Calculated properties

formula; space group; method; magnetic moment [μ_B/atom]
RhIrBeB2; #129; DFT-r2SCAN; 0.00
KBi; P4/mmm; r2SCAN+rVV10; 0.00
BiCdSe2Cl; #12; r2SCAN+rVV10; 0.00
Sc2RuZn3; #166; DFT-r2SCAN; 0.00
KBaHg2Pb2; #187; DFT-PBE; 0.00
AgBr2; #12; r2SCAN+D4; 0.00
Ti2Be3Zn; #166; DFT-r2SCAN; 0.42
LiScAs2O7; #5; DFT-HSE06; 0.00
Mg5Hg3Ga2; P4/mmm; DFT-r2SCAN; 0.00
HfTeCl2; #71; DFT-PBE; 0.00
ZnF2; Fm-3m; r2SCAN+U; 0.00
Ba2CaF6; #164; DFT-r2SCAN; 0.00
cubic spinel zinc thioaluminate; -; r2SCAN+rVV10; 0.00
NaGa2; #191; DFT-PBE; 0.00
Be2AlF7; #176; r2SCAN+rVV10; 0.00
LiAgO2; #62; r2SCAN+rVV10; 0.00